First-principles data

r2SCAN predicts that Au4 Pd3 Th1 (P4mm) has a formation energy from the elements of -0.5 eV per atom.

HSE06 with spin-orbit coupling where it matters, averaged at 300 K, over all directions gives Ag2 Cl8 Mg1 Sn2 (P-1) an avg. m_h* at the HSE06 level of 1.45 m_0.

HSE06 predicts that Ba2 S4 Sn1 (P21/c) has a theoretical band gap of 3.0 eV.

r2SCAN predicts that a B1 Pd6 Sr1 Y1(311) slab (F-43m) has a surface formation energy of 1.4 J/m².

r2SCAN gives Al1 Au2 In1 Th1 (P4/nmm) a net spin moment of 0.0 Bohr magnetons per atom.

HSE06 gives Au1 Te2 Tl1 (Cmcm) a theoretical band gap of 0.6 eV.

r2SCAN predicts that the (010) surface of Li2CuGaAl2Ge6N12 (Pc) has a VBM depth below vacuum of 4.8 eV.

r²SCAN+U predicts that Ni4 O27 V9 (P-1) has a theoretical density of 4.23 g cm⁻³ and an E_compound − E_competing phases of 40 meV per atom.

r2SCAN predicts that a C3 Ca2 P2 Sr2 Yb1(010) slab (Pnma) has an adsorption energy of intact NH3 (r²SCAN) of -1.13 eV.

r2SCAN gives Zr19Te20 (Pm) a formation energy from the elements of -1.0 eV per atom.

HSEsol predicts that AgAu2Sc2InO6 (C2/m) has a theoretical smallest direct band-gap energy E_g,dir of 3.30 eV, a theoretical density of 8.07 g cm⁻³ and an E_compound − E_competing phases of 23 meV per atom.

r²SCAN+rVV10, against HSE06's band edges predicts that H_i in Cu2 Se3 Si1 (Cc) has a donor ionization energy of 1.20 eV, a defect acceptor level above the valence band edge of 0.37 eV and a depth of the defect's deepest level from the nearer band edge of 0.37 eV.